First-principles data

crystal; space group; case; functional; result
SrGeN₂; P2₁/c, No. 14; -; DFT-r2SCAN; "ρ 5.14 g/cm^3; energy relative to the most stable decomposition products 30 meV atom⁻¹; E_coh per atom 4.52 eV atom⁻¹"
Mg2Si2As3P; C2; -; DFT-HSE06; calculated direct band gap 1.83 eV
NH₄Mg₃AlSi₃O₁₀(OH)₂; P2₁, No. 4; -; DFT-HSE06; mean atomic volume 10.0 Å³ per atom
TlYCdS₃; Cmcm, No. 63; -; DFT-r2SCAN; "modulus of rigidity (G) 13 GPa; elastic modulus 35 GPa"
AcSnGe; Cmcm; -; DFT (LDA); "modulus of rigidity (G) 31 GPa; elastic modulus 79 GPa"
BaSi₂O₅; Pnma, No. 62; carriers: electrons; DFT-HSE06; minimum vertical separation between the two lowest conduction bands near the CBM (HSE06, up to 5 eV) 0.79 eV
Sr₂MgRuSi₂; P4/nmm, No. 129; elements: metals; DFT-r2SCAN; ΔE for the lowest-energy site swap of two unlike atoms 2.27 eV
Ba4PbO6; R-3c; -; DFT-r2SCAN; bulk modulus K 80 GPa
Sr₂CaTi₃O₉; P4/mmm, No. 123; -; DFT-HSE06; "calculated direct band gap 3.78 eV; calculated band gap in the presence of spin-orbit coupling 3.34 eV"
CaLa₂Sb₂Te₃; P4/nmm, No. 129; -; r2SCAN+rVV10; enthalpy of formation -1.59 eV atom⁻¹
(010) GaVSiO₅ surface; Pnma, No. 62; -; DFT-r2SCAN; ionization potential 6.51 eV
AgCd₈; I4/mmm, No. 139; -; DFT-r2SCAN; net magnetic moment μ 0.00 Bohr magnetons per atom